Compound, Space group, Case, Functional, Remark, Result
polar orthorhombic ZrO₂ (space group 29) with cation-site In at 6.25% and compensating O vacancies on 1.56% of the O sublattice, -, "clamped to the polar phase's (001) plane at -2% biaxial strain, in its own lowest orientation, one quasi-random Zr30In2O63 cell", r²SCAN+rVV10, -, "Q_Bader(In), mean 2.00 e; Q_Bader(Zr), mean 2.69 e; Q_Bader(O), mean -1.34 e"
clean (001)-oriented C54 TiSi₂ surface, -, "C atom (in CH3Cl2Si; bonded to 3 H and Si) of reacted SiMeCl3 (split into CH3Cl2Si (on Si and Ti) and Cl (on Ti)), coverage 0.64 per nm²", r²SCAN ΔSCF on r²SCAN+rVV10 geometries, "its lab check passed, but had no case like this; the thin slab distorts; the surface is metastable, as it has a lower form; other products may be lower; a charge-transfer final state, so the main line may lie higher", "binding energy of the C 1s photoemission line (zero at the Fermi level, calibrated using one measured line) 284.80 eV"
5-layer stack of BN in Ab Bc Ca Ac Cb stacking, -, "sites lettered from the bottom, anions in capitals", rev-vdW-DF2, not checked against measurements; this method probably binds layers somewhat too strongly, interlayer binding energy per interface 21.26 meV/Å²
BAs (F-43m) with Ge on 1.56% of the As sites (5.7×10²⁰ cm⁻³), -, "periodic array of neutral dopants, at the undoped r2SCAN lattice, no spin-orbit coupling", TASK on r²SCAN geometries, not checked against measurements, ε_v − ε_F 0.278 eV; conduction band minimum relative to the Fermi level 1.801 eV
MoOCl₄ on silicon-terminated tetragonal MoSi₂(112) with a pre-existing N(CH₃)₂ coverage of 3.2 per nm², -, 1.24 nm² cell, rev-vdW-DF2, -, "d(Mo_ads–Si_surf), shortest 2.77 Å; minimum Mo-Mo bond length between adsorbate and surface 3.22 Å; d(Cl_ads–Si_surf), shortest 2.23 Å; d(O_ads–Si_surf), shortest 1.70 Å; length of the longest Mo-Cl bond within the adsorbed species 2.63 Å; Mo–O bond length in the adsorbate 1.89 Å"
4H-silicon carbide, P6₃mc, "silicon-site silver, 4H polytype, charge 0, spin 3/2, on the hexagonal site of Si, about C3v symmetry, nucleus: Ag with 4 C at 2.14 to 2.15 Å, part of the defect and with the most spin", r²SCAN on HSE06 geometries, -, ∫(ρ↑ − ρ↓) dV over the atom's Voronoi cell 0.463 electrons
amorphous In-Ga-Zn-O (In:Ga:Zn = 1:3:6), -, "O atom (bonded to 2 Ga and 1 Zn; 3.33 Å from the defect) at interstitial H (charge +1; as a hydroxyl; nearest metals Zn at 2.5 Å, Ga at 2.7 Å, In at 2.8 Å, Zn at 3.0 Å and Zn at 3.1 Å)", r²SCAN, such values missed their lab check; a learned potential made the glass, ¹⁷O QCC (C_Q) 4.84 MHz; η_Q 0.62
MoO₂Br₂* + SiI₃* → MoO₂Br* + SiBrI₃* on Mo₅Si₃(110) (Si termination), -, -, r²SCAN+rVV10//rev-vdW-DF2, "the same calculation in rev-vdW-DF2 missed its lab check; close to its periodic image, so may depend on the cell's size; the barrier may be far too high, as the top wasn't joined to the reactant; no saddle, as the path falls straight to the products", "maximum energy along the proposed reaction path, relative to the separately adsorbed reactants 0.80 eV"
amorphous In-Ga-Zn-O (In:Ga:Zn = 5:1:6), -, "O atom (bonded to 3 In and 1 Zn at 1.92 to 2.26 Å), defect-free, quenched sample 5", LAK on r²SCAN geometries, such values missed their lab check; a learned potential made the glass, ¹⁷O QCC (C_Q) 2.34 MHz
dissociation of adsorbed SiH₂N(CH₃)₂ into adsorbed SiHN(CH₃)₂ and H on the Si/Ti-terminated Ti₅Si₃(0001) surface, -, -, harmonic transition-state theory on rev-vdW-DF2, this method missed its lab check on barriers; the program warned about an electronic state, "log10(k_f/s⁻¹) at 200 °C 8.8; log10(k_f/s⁻¹) at 300 °C 9.5; log10(k_f/s⁻¹) at 400 °C 10.0; log10 of the reverse rate constant in s⁻¹ at 300 °C, per site at unit coverages 3.0"
F-for-O substitution in amorphous In-Ga oxide with 2 In to every 1 Ga, -, -, r²SCAN, "a learned potential made the glass; not checked against measurements; the sites that gave a value needn't be typical; some of the neutral vacancies are shallow in r2SCAN, and may ionise in a larger cell", "standard deviation over sites of the Fermi level, counted upwards from the conduction band minimum, at which the ion takes two electrons and parts into a neutral O vacancy and a distant ion (charge +1) 0.11 eV"
chd* → cyclo[CH₂CHCHCHCHCH]* + H* over rhodium (111) precovered with 3.0 PF₃ adsorbates per nm², -, "1.01 nm² cell, chd: 1,3-cyclohexadiene", harmonic transition-state theory on RPBE//rev-vdW-DF2, "any barrier to entering the layer is left out; the saddle is mainly another motion than the bond's breaking; may be too fast, as any rise to the separated fragments isn't counted", "common logarithm of the reaction probability per surface collision from the gas phase at 300 °C, layer blocking not included -8.6"